Computed values

Compound & Space group & System & Method & Remark & Result \\
\hline
indium gallium oxide (amorphous, 3 In per 1 Ga) & - & Ga atom (bonded to 5 O; 2.24 Å from the defect) at interstitial H (charge +1; as a hydroxyl; nearest metals Ga at 2.2 Å, In at 2.6 Å, In at 2.6 Å, In at 2.7 Å and In at 2.7 Å) & r²SCAN & such values missed their lab check; a learned potential made the glass & quadrupole coupling C_Q of ⁷¹Ga 15.8 MHz; field-gradient asymmetry η 0.71 \\
HfZrO4 & Pc & Sc on Hf's site next to Sr on Hf's site, polar orthorhombic phase, Hf and Zr in alternate (001) planes, charge 0, spin 1/2, about C1 symmetry, nucleus: Sc with 7 O at 2.02 to 2.27 Å, part of the defect, 3.75 Å from the atom with the most spin & HSE & transition-metal guests' couplings missed their lab check; a lower, rearranged state exists & isotropic ⁴⁵Sc hyperfine coupling a -0.01 MHz; axial ⁴⁵Sc hyperfine coupling b (A∥ = a + 2b) 0.26 MHz \\
aqueous conversion of [VO2(C2H4O2)2(H2O)2]⁺ (distorted octahedral, singlet, ligand bound by 2 carboxyl O, protonated at carboxyl O ×2) to [VO(C2H3O2)2(H2O)2]⁺ (pentagonal bipyramidal, singlet, ligand bound by 4 carboxyl O) & - & balanced by liquid water; ligand, in any protonation state: acetate & r²SCAN-D4/SMD//B3LYP-D4 with no outer waters & not checked against measurements & standard Gibbs energy change at 25 °C -5.3 kJ/mol \\
amorphous indium gallium zinc oxide with an atomic ratio of In:Ga:Zn = 5:1:6 & - & O atom (bonded to 2 In and 2 Zn; 2.83 Å from the defect) at an O vacancy (charge 0; the missing O was bonded to 4 Zn; nearest metals Zn at 1.5 Å, Zn at 1.6 Å, Zn at 1.7 Å, Zn at 2.9 Å and Zn at 3.2 Å) & r²SCAN & such values missed their lab check; a learned potential made the glass & quadrupole coupling C_Q of ¹⁷O 2.08 MHz; field-gradient asymmetry η 0.45 \\
the aqueous cleavage of the Ge-O bond of GeH3-OH by F⁻ & - & 3 further explicit waters, etchant at 1 mol/L, associative path & ωB97M-V/C-PCM//B3LYP-D4 & this method missed its lab check; rough, as its top isn't a saddle & log10 of the Eyring rate per bond in s⁻¹ (25 °C, 1 mol/L of etchant) -3.9 \\
hydroxylated (101) face of α-cristobalite SiO$_{2}$ with 4.9 OH nm⁻² present as single silanols & - & band of the C-C stretch of CH3 bonded to C (the lower in wavenumber of 2 such; one mode per cell) at the reacting site after the step O-H* + Ru(EtCp)(dmpd) → O-Ru(dmpd)* + EtCpH (dmpd = 2,4-dimethylpentadienyl), lateral cell size 1.6 nm² & r²SCAN+rVV10 & such values missed their lab check in r2SCAN+rVV10; the product may have lower forms & harmonic wavenumber 883 cm-1 \\
bare Si(100), with buckled dimers (p(2×2)) & - & N atom (bonded to 2 C and Hf, and to Si of the surface; one of 2 alike) of intact adsorbed Hf(NEtMe)4, coverage 0.42 per nm² & r²SCAN on r²SCAN+rVV10 geometries & - & Bader charge of N (ground state) -1.49 e; Bader charge of N (with the core hole, counting its charge) -1.32 e; adsorbate's gain of Bader electrons with the core hole (which overstates the charge transfer) 0.25 \\
β-Si$_{3}$N$_{4}$(0001) with surface densities of 6.0 nm⁻² for NH$_{2}$ and 6.0 nm⁻² for NH & - & band of the skeletal bend at C bonded to O and Ru (mixed with the antisymmetric Ru-C stretch of C bonded to O and Ru; skeletal bend at Ru bonded to six C and N; the lower in wavenumber of 2 such; one mode per cell) at the reacting site after the step Ru(chd)(CO)3 → Ru(chd)(CO)2* + CO (chd = 1,3-cyclohexadiene), lateral cell size 1.5 nm² & GGA-PBEsol & not checked against measurements; the product may have lower forms & infrared intensity (per cell, field normal to the surface) 0.2 km/mol \\
2H-AlN & - & Ca–Ca defect pair (Ca$_{Al}$–Ca$_{Al}$), charge 0, spin 1, about C1 symmetry, nucleus: Al with 4 N at 1.86 to 1.90 Å, 3.81 Å from the atom with the most spin & DD-PBE0 on HSE06 geometries & - & quadrupole coupling eQVzz/h of ²⁷Al 6.15 MHz; net spin on the atom (in its Voronoi cell) -0.004 electrons \\
cubic InP & F$\bar{4}$3m, #216 & N–vacancy defect pair (N$_{P}$–v$_{In}$), charge -2, spin 1/2, about Cs symmetry, nucleus: In with 4 P at 2.55 to 2.58 Å, 2.55 Å from the atom with the most spin & DD-PBE0 on HSE06 geometries & - & net spin on the atom (in its Voronoi cell) 0.003 electrons \\
gas-phase conversion of Ta(CH$_{3}$O)$_{5}$ to Ta(NH$_{2}$NH)(CH$_{3}$O)$_{4}$ via protonolysis by N$_{2}$H$_{4}$ with release of CH$_{3}$OH & - & - & ωB97M-V//ωB97X-D3(BJ) & - & Eckart tunneling factor at the highest transition state (100 °C) 1; Eckart tunneling factor at the highest transition state (200 °C) 1; Eckart tunneling factor at the highest transition state (300 °C) 1; Eckart tunneling factor at the highest transition state (400 °C) 1 \\
Ti$_{3}$AlC(001)/monoclinic HfO$_{2}$(001)/Ti$_{3}$AlC(001) & - & Hf atom (bonded to 6 O at 2.04 to 2.47 Å and 1 H at 2.05 Å; bonded to the added H; 2.9 Å into the monoclinic HfO2(001) from the electrode's outer plane) at interstitial H (1.8 Å into the monoclinic HfO2(001) from the electrode's outer plane) in a stack & LAK ΔSCF on r²SCAN geometries & atoms' shifts narrowly missed their lab check; one small model of the interface; the stack's own moments are left out; without the defect, a final state screened by an electron from the metal, up to 1 eV under the poorly screened one; a final state screened by an electron from the metal, up to 1 eV under the poorly screened one; the frozen core made Hf's shifts 21% too large in test molecules & core-level Hf 4f binding-energy shift (relative to the same atom without the defect) -0.02 eV \\
baddeleyite-type HfO$_{2}$ & - & Ba–H defect pair (Ba$_{Hf}$–H$_{i}$), total magnetic moment 0 μB for q = +1 and 1 μB for q = 0 & HISS & a lower electronic state was found; one charge is never the lowest (negative U); the carrier changes its orbital on the way; such barriers missed their lab check, and real ones can be far lower & Marcus capture barrier (electron capture at charge +1) 0.05 eV \\
hydroxylated wurtzite ZnO(0001), with 5.6 bridging OH per nm² & - & Si atom (in SiH2; bonded to 2 H, and to 2 O of the surface) of reacted SiH2I2 (split into SiH2 (on O) and 2 × I (on Zn)), coverage 0.92 per nm² & PBEsol ΔSCF on r²SCAN+rVV10 geometries & its lab check passed, but had no case like this; the slab has an unscreened polarization field; the slab's own field lowers the top's lines by roughly 0.2 eV against the substrate's; other products may be lower & core-level Si 2p3/2 binding energy (from the vacuum level of the adsorbate-free surface, calibrated to one measured line) 104.60 eV \\
elementary step Si$_{2}$H$_{6}$* → SiH$_{3}$SiH$_{2}$* + H* on TaSi$_{2}$(10$\bar{1}$2) (Si termination) with CH$_{3}$ pre-adsorbed at 7.9 per nm² & - & simulation cell of 1.53 nm² in the surface plane & harmonic transition-state theory on r²SCAN+rVV10//rev-vdW-DF2 & the same calculation in rev-vdW-DF2 missed its lab check on clean surfaces' barriers; the surface itself rearranges; an adsorbed state may be short-lived; it may split as it lands; the layer has a lower arrangement that the search missed; the layer rearranges into a higher form than its reference, and a lower one may exist; the barrier may be too low, as DFT didn't follow the whole path & log10 of the forward rate constant in s⁻¹ (200 °C) 9.7; log10 of the forward rate constant in s⁻¹ (300 °C) 9.8; log10 of the forward rate constant in s⁻¹ (400 °C) 9.8 \\
bare (110)-oriented W & - & band of the skeletal bend at W bonded to S and 10 W (mixed with the skeletal bend at S bonded to C and three W; W-S stretch of S bonded to C and three W; one mode per cell) at the reacting site after the step EtSH → SEt* + H* (EtSH dissociates at a bond to H), lateral cell size 1.1 nm² & rev-vdW-DF2 & not checked against measurements; the product may have lower forms & infrared intensity (per cell, field normal to the surface) 0.0 km/mol \\
polar Pca2₁ phase of ZrO$_{2}$ with 6.25 cat.% Nd and compensating vacancies on 1.56% of O sites & - & on a (001) polar-phase template at +2% epitaxial strain, in its own energetically favored orientation, one Zr$_{30}$Nd$_{2}$O$_{63}$ quasirandom configuration & LDA & not checked against measurements & energy relative to the polar Pca21 film -12.7 meV per formula unit \\
magnesium aluminate spinel & - & substitutional bismuth on the aluminum site & DD-RSH-CAM & a charge may not be stable & zero phonon line (electron capture at charge +1) 5.09 eV; relaxation energy (electron capture at charge +1) 1.34 eV; mean phonon energy (electron capture at charge +1) 84 meV; lower bound on the Huang Rhys factor (electron capture at charge +1) 16.0; classical barrier to nonradiative capture (electron capture at charge +1) 2.62 eV; emission peak if radiative (electron capture at charge +1) 3.75 eV \\
CH$_{2}$CHCH* → CH$_{2}$CH* + CH* on N/Ti-terminated TiN(100) & - & - & r²SCAN+rVV10//rev-vdW-DF2 & not checked against measurements & reaction energy (each species adsorbed separately) 1.25 eV \\
atomic Cl adsorbed on Si-terminated tetragonal MoSi2(112) precovered with 3.6 (Cp) per nm² & - & simulation cell of 1.65 nm² in the surface plane & RPBE//rev-vdW-DF2 & the same calculation in rev-vdW-DF2 missed its lab check on clean surfaces; the search may have missed a lower arrangement of the layer & adsorption energy (negative if bound) -2.78 eV \\
a single Sn adatom on Pd(111) & - & - & GGA-PBEsol & the same calculation in r2SCAN+rVV10 missed its lab check on barriers & hopping diffusion barrier in the easiest direction 0.137 eV \\
m-phase HfO$_{2}$(001) film between TiN(111) contacts & - & O atom (bonded to 2 Hf at 2.15 to 2.17 Å and 3 Ti at 2.15 to 2.42 Å; 3.1 Å from the defect's centre; 1.4 Å outside the electrode's outer plane) at interstitial N (1.4 Å outside the electrode's outer plane) in a stack & LAK ΔSCF on r²SCAN geometries & atoms' shifts narrowly missed their lab check; one small model of the interface; the shift's zero is unsure by a few tenths of an eV & core-level O 1s binding-energy shift (relative to the mean line 3 to 5.5 Å from the metal in the monoclinic HfO2(001) without the defect) 0.31 eV \\
gaseous PdCp & - & name: (cyclopentadienyl)palladium & G0W0@ωB97X-D3(BJ)//ωB97X-D3(BJ) & not checked against measurements; a structure keeps a stray imaginary mode & binding energy of occupied level 19 (counted from the highest, with levels of like energy grouped) 26.6 eV \\
indium zinc oxide (amorphous, 2 In per 1 Zn) & - & O atom (bonded to 3 In and 1 Zn at 2.06 to 2.30 Å), defect-free, melt-quenched sample 6 & HSE06 on r²SCAN geometries & such values missed their lab check; a learned potential made the glass & quadrupole coupling C_Q of ¹⁷O 1.65 MHz \\
bare a-Al$_{2}$O$_{3}$ & - & O atom (in C2H5O; bonded to C, and to Al of the surface; accepting an H bond from O) of reacted EtOH (split into C2H5O (on Al) and H (on O)), adsorption density 0.90 nm⁻² & r²SCAN ΔSCF on r²SCAN+rVV10 geometries & not checked against measurements; one small patch, and a learned potential made the glass; other products may be lower & core-level O 1s binding-energy shift (relative to O bonded to H and C in gaseous EtOH) -1.72 eV; initial-state part of the O 1s shift (relative to O bonded to H and C in gaseous EtOH) 0.08 eV; final-state (screening) part of the O 1s shift (relative to O bonded to H and C in gaseous EtOH) -1.80 eV \\
amorphous Ga-Zn oxide (Ga:Zn = 1:5) & - & O atom (neighbours Zn at 1.90 Å (which has 3 O), Zn at 1.92 Å (3 O), Zn at 1.97 Å (4 O), Zn at 2.08 Å (4 O); 2.61 Å from the defect) at an O vacancy (charge +2; the missing O was bonded to 1 Ga and 3 Zn; nearest metals Zn at 2.3 Å, Zn at 2.4 Å, Ga at 2.7 Å, Zn at 2.7 Å and Zn at 3.2 Å), 1 eV broadening, energy scale calibrated to ZnO's measured peak & LAK with a full core hole on r²SCAN geometries & not checked against measurements; a learned potential made the glass & peak cross-section of the O K-edge absorption (1st of 2 peaks) 1.39 Mb; peak cross-section of the O K-edge absorption (2nd of 2 peaks) 0.42 Mb \\
amorphous indium gallium zinc oxide with an atomic ratio of In:Ga:Zn = 5:1:3 & - & O atom (bonded to 4 In; 3.88 Å from the defect) at interstitial H (charge +1; as a hydroxyl; nearest metals In at 2.6 Å, In at 2.6 Å, In at 2.7 Å, In at 2.7 Å and In at 2.8 Å) & r²SCAN & not checked against measurements; a learned potential made the glass; without the cell's charged background, about 0.2 eV higher per unit of positive charge; with the core hole its sign may differ & initial-state O 1s binding-energy shift (relative to its element's mean in the defect-free film) 0.33 eV; initial-state O 1s binding-energy shift (relative to the same atom without the defect) 0.31 eV \\
intermediate in the aqueous cleavage of the Si-H bond of SiH2(SiH3)-H (a cluster model of silicon) by water (helped by NH3) & - & 3 further explicit waters, etchant at 1 mol/L, associative path; at this point: adduct & ωB97M-V/SMD//B3LYP-D4 & - & Si-H Wiberg bond order (bond to the leaving group) 0.91; intrinsic atomic orbital charge on the central Si 0.53 e; intrinsic atomic orbital charge on the leaving H -0.19 e; Si-O Wiberg bond order (new bond) 0.33 \\
H-terminated Ge(100)-(2×1) (one H per dimer atom) & - & etch step (*Ge)2(*GeH)GeBr + HCl(g) → (*Ge)2GeBrCl + *GeH2 (HCl breaking the Ge-Ge dimer bond), periodic slab with a lateral area of 1.28 nm² & transition-state theory on HSE06-D3(BJ)//r²SCAN+rVV10 & r2SCAN+rVV10 missed its lab check on barriers; a lower path may exist & log10 of the rate of crossing the barrier in s⁻¹ (from the gas at 1 Torr, per free site, 25 °C) -18.9; log10 of the rate of crossing the barrier in s⁻¹ (from the gas at 1 Torr, per free site, 250 °C) -9.4; log10 of the rate of crossing the barrier in s⁻¹ (from the gas at 1 Torr, per free site, 600 °C) -4.3; log10 of the rate constant of crossing the barrier in s⁻¹ (from the adsorbed state, 25 °C) -13.9; log10 of the rate constant of crossing the barrier in s⁻¹ (from the adsorbed state, 250 °C) -2.7; log10 of the rate constant of crossing the barrier in s⁻¹ (from the adsorbed state, 600 °C) 3.3 \\
H migration at Mo(100) (toward the bulk) & - & H adlayer of 15.1 atoms nm⁻² (12 per cell), least tightly bound atom moving from its most stable site on the surface into the most stable site in the top 2.15 Å, others staying on the surface, no tunneling & r²SCAN+rVV10 + harmonic transition-state theory on rescaled rev-vdW-DF2 geometries and vibrations & not checked against measurements & log10 of the rate constant in s⁻¹ (200 °C) 0.0; log10 of the rate constant in s⁻¹ (300 °C) 2.3; log10 of the rate constant in s⁻¹ (400 °C) 3.9 \\
indium zinc oxide (amorphous, 1 In per 2 Zn) & - & O atom (neighbours Zn at 1.95 Å (which has 4 O), In at 2.06 Å (5 O), In at 2.13 Å (4 O); 2.65 Å from the defect) at an O vacancy holding two H (charge 0; as two H on metals; the missing O was bonded to 2 In and 2 Zn; nearest metals Zn at 1.9 Å, In at 2.4 Å, Zn at 2.6 Å, In at 2.8 Å and Zn at 3.0 Å) & HSE06 on r²SCAN geometries & such values missed their lab check; a learned potential made the glass; the sign means little, as η is near 1 & quadrupole coupling C_Q of ¹⁷O 3.76 MHz; field-gradient asymmetry η 0.93 \\
cubic GaP & - & O–O defect pair (O$_{P}$–O$_{P}$), charge -2, atom: Ga with 2 O at 1.97 to 1.99 Å and 2 P at 2.40 to 2.43 Å, 2.0 Å from the defect & HSE06 ΔSCF on r²SCAN geometries & such values missed their lab check, which had only other elements; one k-point can split like atoms by about 0.3 eV; it probably gave Ga-O's shift in GaAs the wrong sign & core-level Ga 2p binding-energy shift (relative to the perfect crystal) -0.34 eV \\